According to DFT (r2SCAN), CaMg4 in Immm has a mean Bader basin volume (Ca) of 17.4 Å³ and a mean Bader basin volume (Mg) of 27.6 Å³.

At the DFT (r2SCAN) level, tetragonal Li8N2Te in #109 shows a mean Bader basin volume (Li) of 3.4 Å³, a mean Bader basin volume (N) of 25.6 Å³ and a mean Bader basin volume (Te) of 52.3 Å³.